When NbAuGa (P63/mmc) is calculated with PBEsol, the elastic constant C33 is 248.5 GPa, the elastic constant C44 is 76.39 GPa, the Poisson's ratio (Hill average) is 0.314, the longitudinal speed of sound in a polycrystal is 4.767 km/s, the transverse speed of sound in a polycrystal is 2.482 km/s and the elastic Debye temperature is 325.7 K. When RhRu7 (Fm-3m) is calculated with WC (remark: doubtful: it includes the strain energy of another functional's geometry), the formation energy is 0.10 eV per atom. When SnGa4S7 (Pc) is calculated with HSE06 (remark: doubtful: it includes the strain energy of another functional's geometry), the formation energy is -0.73 eV per atom. When beta-O (R-3m) is calculated with rVV10+SOC, the largest spin moment on one atom is 0.809 μB, the largest orbital moment on one atom, in size is 0.000 μB and the energy relative to the C2/m structure is 8.07 meV/atom. When Mg3Co4Ga (P4/mmm) is calculated with LDA (remark: doubtful: it includes the strain energy of another functional's geometry), the formation energy is 0.04 eV per atom. We ran LDA on W2RuAg (P4/mmm) and found that its density of states within about 0.2 eV of the Fermi level is 0.600 states/eV per atom and its mean Fermi velocity is 4.717 10⁵ m/s. We ran SG4 on NiZnC6N6 (Fm-3m) and found that its bulk modulus is 56 GPa. We ran PBEsol on SrScAgTe3 (Cmcm) and found that its shear modulus (Hill average) is 20.13 GPa, its Young's modulus (Hill average) is 52.42 GPa, its energy relative to the P21/m structure is 27.79 meV/atom, its Poisson's ratio (Hill average) is 0.302 and its longitudinal speed of sound in a polycrystal is 3.389 km/s. We ran HSE06 on Li3ScAs2 (P-3m1) and found that its computed band gap is 0.27 eV. When B2Cl3I3 (P-6) is calculated with GLLB-SC (remark: doubtful), the hole mass (harmonic mean over directions) is 2.848 m_e. When Zr3Pt4Ge4 (Immm) is calculated with LDA (remark: doubtful: it includes the strain energy of another functional's geometry), the formation energy is -0.84 eV per atom. We ran TPSS on ZrTiS4 (P2/m) (+1.5% biaxial strain in the (100) plane) and found that its computed band gap is 0.53 eV.